DFT results

Q: What does harmonic transition-state theory on r²SCAN+rVV10//rev-vdW-DF2 give for the splitting of surface-bound HCOOH into surface-bound COOH and H on the iridium (211) surface already carrying 1.6 ethylcyclopentadienyl ligands per square nanometer (1.82 nm² cell) (remark: the same calculation in rev-vdW-DF2 missed its lab check on clean surfaces' barriers)?
A: The log10 of the forward rate coefficient in s⁻¹ at 200 °C is 9.6, the log10 of the forward rate coefficient in s⁻¹ at 300 °C is 10.2, the log10 of the forward rate coefficient in s⁻¹ at 400 °C is 10.5 and the log₁₀(k_−1/s⁻¹), reverse step, per site with θ = 1 for each reacting adsorbate, T = 300 °C is -0.7.